{"formula": "a-InGaZnO4 with a surface OH coverage of 6.9 per nm²", "case": "reaction [C4H9S]* + MoO2Cl2 → Cl* + [C4H9S]MoO2Cl at a full inhibitor layer of butanethiol (bound by BuSH + OH* → C4H9S* + H2O; 5.2 per nm²), less one molecule per cell,, lateral cell area 1.16 nm², under 10 Pa of gas", "xc": "transition-state theory on HSE06-D3(BJ)//r2SCAN+rVV10", "remark": "not checked against measurements; one patch of a glass that a learned potential made; the separated products may be too high; the slab has a lower form; with estimated vibrations", "Arrhenius activation energy for desorption of the gaseous product at 400 °C [eV]": 0.91, "base-10 logarithm of the product desorption rate constant in s⁻¹ at 400 °C": 11.8}